DFT results

Mg3CdO4 in Pmn21, Cu_{Cd}, on 1 of 4 sublattice sites by r²SCAN → net magnetic moment of the simulation cell (spin only) 1 Bohr magnetons, maximum local spin moment 0.696 Bohr magnetons
Nb2Mn3Al in P63/mmc, Zr_{Nb}, on 1 of 12 sublattice sites by HSE06 → density of states within about 0.4 eV of the Fermi energy 0.551 states/eV per atom, spin polarisation near the Fermi level 6.25 %, net magnetic moment of the simulation cell (spin only) 50.98 Bohr magnetons, maximum local spin moment 3.941 Bohr magnetons
Y3Au4Ga2 in C2/m, (010) surface, 9.0 Å film by HSE12s (remark: doubtful: it includes the strain energy of another functional's geometry) → surface energy γ 1.4 J/m^2
GaAl5P5As in P3m1, neutral P vacancy (site 5 of 5), 48-atom cell by HLE16 → maximum local spin moment 0.111 Bohr magnetons
Ta2Mo4C3 in C2/m, neutral Mo interstitial, 27-atom cell, from the pure elements by PBEsol → formation energy E_f 7.7 eV
Ag3Br2Cl2 in P-1, I_{Br}, on 1 of 10 sublattice sites by PBEsol → energy of substitution 0.2 eV
ScRhNiZn in F-43m, Zn_{Sc}^0, 32-atom supercell, elemental reference states by LDA (remark: doubtful: it includes the strain energy of another functional's geometry) → formation energy E_f 1.2 eV
La3Ag2Al7 in R-3m, Al_{Ag}^0, simulation box of 48 atoms by r²SCAN+D4 → density of states within about 0.4 eV of the Fermi energy 0.359 states/eV per atom
BaMo2F8 in Immm, (010)-oriented surface, slab thickness = 12.5 Å by HSEsol (remark: not the ground state) → E_vac − E_VBM 6.4 eV
HfZr7N8 in C2/m by HSE06 → density of states within about 0.4 eV of the Fermi energy 0.286 states/eV per atom
BaPdNiGa in R3m, (11-20) surface, 4.3 Å film by PBEsol+DMFT → maximum dynamically screened moment of a d shell in the paramagnetic state 0.269 Bohr magnetons, instantaneous d-shell moment (maximum over sites) 0.965 Bohr magnetons, quasiparticle mass enhancement 1.437
Ru4IrNiAl6 in P4mm, Ru_{Al}^0 (site 2 of 6), simulation box of 48 atoms by r²SCAN → mean outward displacement of first-shell atoms from the defect site 0.013 Å, largest displacement of a host atom 0.072 Å
SnSi11 in C222, V_{Sn}^0, simulation box of 48 atoms by HSE06 (remark: doubtful) → net magnetic moment of the simulation cell (spin only) 0.250 Bohr magnetons, maximum local spin moment 0.072 Bohr magnetons
EuFe2Si2 in I4/mmm by r²SCAN (remark: doubtful: it relaxed to a cell whose proportions differ from the given one's by over 8%) → net magnetization 2.2 μB per atom
Y4PdZn2Al, (10-10) surface slab, ~7 Å slab cut parallel to {211} of the cubic parent structure, with Ga occupying the outermost Al sites by PBEsol → density of states within about 0.2 eV of the Fermi energy 0.890 states/eV per atom
LaNiCu11 in P-1, neutral Ni-on-Cu antisite (next to 12 Cu, 1 La and 1 Ni), 26-atom cell by r²SCAN → mean outward displacement of first-shell atoms from the defect site -0.015 Å, largest displacement of a host atom 0.060 Å